First-principles data

Crystal, System, Theory, Remark, Result
otherwise H-terminated Si(110), "band of the bend of SiH bonded to Ge and two Si (2 modes per cell) beside the reacting site before the step AsH3(g) → AsH2* + H* (at two bonded surface atoms (bare Ge and bare Ge)), supercell cross-section 1.3 nm²", DFT (PBEsol), "not checked against measurements; rough, from few k-points", "infrared intensity (per cell, summed over both in-plane directions) 450 km/mol"
bare Ru(0001), "band of the antisymmetric Ti-Cl stretch of Cl bonded to Ru and Ti (one mode per cell) at the reacting site before the step TiCl3* → TiCl2* + Cl* (earlier: TiCl4 dissociates at its bond to Cl), 1.0 nm² cell", rev-vdW-DF2, not checked against measurements, "infrared intensity (per cell, field normal to the surface) 0.4 km/mol"
α-cristobalite SiO2(101) surface with 4.9 single silanol groups per nm², "band of the symmetric C-H stretch of CH3 bonded to O (2 modes per cell) at the reacting site after the step O-Hf(OMe)3* → O-HfH(OMe)2* + H2C=O (earlier: Hf(OMe)4 monomer binds at O-H and loses OMe as MeOH), supercell cross-section 1.6 nm²", r2SCAN+rVV10, not checked against measurements; the product may have lower forms, "infrared intensity (per cell, field normal to the surface) 17 km/mol"
hydroxylated monoclinic HfO2(-111) slab carrying 2.3 bridging and 2.3 terminal OH groups per square nanometer, "band of the antisymmetric deformation of CH3 bonded to C (2 modes per cell) at the reacting site after the step O-H* + Ru(EtCp)(dmpd) → O-Ru(EtCp)* + Hdmpd (dmpd = 2,4-dimethylpentadienyl), supercell cross-section 1.3 nm²", r2SCAN+rVV10, not checked against measurements; the product may have lower forms, "infrared intensity (per cell, field normal to the surface) 4.2 km/mol"
β-Si3N4(0001) surface terminated with 6.0 NH2 and 6.0 NH per nm², "band of the bend of CH bonded to two C and Hf (the 4th highest in wavenumber of 5 such; 5 modes per cell) at the reacting site after the step N-H* + Hf(MeCp)2Me(OMe) → N-Hf(MeCp)2(OMe)* + CH4, supercell cross-section 1.5 nm²", r2SCAN+rVV10, not checked against measurements; the product may have lower forms, "infrared intensity (per cell, field normal to the surface) 44 km/mol"
bare Mo(110), "band of the rock of CH3 bonded to N (the highest in wavenumber of 4 such; one mode per cell) at the reacting site before the step NMe2* + H* → HNMe2 (earlier: HNMe2 dissociates at a bond to H), 1.1 nm² cell", rev-vdW-DF2, not checked against measurements, "infrared intensity (per cell, field normal to the surface) 6.0 km/mol"
OH-terminated amorphous InGaZnO4 (6.9 OH nm⁻²), "band of the bend of OH bonded to two Zn (one mode per cell) at the reacting site before the step O-H* + MoO2Cl2 → O-MoO2Cl* + HCl, supercell cross-section 1.2 nm²", DFT (PBEsol), "not checked against measurements; one small patch, and a learned potential made the glass", "infrared intensity (per cell, field normal to the surface) 0.6 km/mol"
otherwise H-covered Ge(110), "band of the symmetric C-H stretch of CH3 bonded to Si (one mode per cell) at the reacting site after the step SiH3CH3(g) → SiH2CH3* + H* (at two bonded surface atoms (bare Ge and bare Ge)), 1.4 nm² cell", DFT (PBEsol), not checked against measurements; the product may have lower forms, "infrared intensity (per cell, field normal to the surface) 1.0 km/mol"